Simulation summary

At the LAK ΔSCF on r²SCAN geometries level, a metal with a share of the trapped electrons at interstitial H (charge -1; with two electrons trapped on metals) in amorphous InGaZnO4 of low density (4.75 g/cm³) (remark: not checked against measurements; a learned potential made the glass; some sites may ionize in a larger cell; some sites aren't minima in HSE06; most sites include a lasting rearrangement of the glass; most sites are probably less stable than at charge +1) shows a Ga 2p ΔBE spread (1σ over the 6 selected sites that are Ga) of 0.23 eV.